Calculated properties

- Ga2BP3 (P3m1, no. 156): r2SCAN heat of formation -0.28 eV per atom
- Pb2YNbO6 (Fm-3m): PBE+rVV10L (remark: doubtful: it includes the strain energy of another functional's geometry) heat of formation -2.33 eV per atom